Computed values

InGaZnO4 in a low-density amorphous state at 5.53 g/cm³, In atom (bonded to 6 O; 2.78 Å from the defect) at interstitial H (charge -1; as a hydroxyl; nearest metals In at 2.5 Å, Ga at 2.6 Å, In at 2.8 Å, In at 2.8 Å and Zn at 2.9 Å) by r²SCAN (remark: such values missed their lab check, which had only other elements; a learned potential made the glass; it may ionize in a larger cell; metals trap two of the electrons, and in HSE06 such forms are almost never as stable as charge +1) -> ¹¹⁵In NMR quadrupolar coupling parameter C_Q 273 MHz, asymmetry parameter of the nuclear quadrupole interaction 0.89
α-cristobalite SiO2(101) slab with single (Q3) silanols at a coverage of 4.9 nm⁻², surface O atom (bonded to H and Si, and to B of the adsorbate; donating an H bond to O; 0.1 Å below the adsorbate-free surface's top heavy atom) beside intact adsorbed BBr3, adsorbed at an areal density of 0.61/nm² by r2SCAN ΔSCF on r2SCAN+rVV10 geometries (remark: its lab check passed, but had no case like this) -> O 1s XPS binding energy referred to the vacuum level of the surface before adsorption and calibrated to a single measured peak 540.16 eV, O 1s core-level shift with respect to the substrate line 2.19 eV, initial-state part of BE(O 1s) − BE(substrate O 1s) 2.24 eV, final-state term of ΔE_B(O 1s) relative to the substrate peak -0.05 eV